{"compound": "pyrite-type nickel disulfide", "space_group": "Pa-3", "experiment": "band gap = 0.27 eV", "method": "HSEsol", "calculated band gap [eV]": 2.0}
{"compound": "scheelite-type barium molybdate", "experiment": "optical gap = 4.47 eV (scheelite, powder, ball-milled 30 min at 850 rpm, crystallite size 27 nm, UV-Vis absorption)", "method": "optB86b-vdW", "calculated band gap [eV]": 4.0}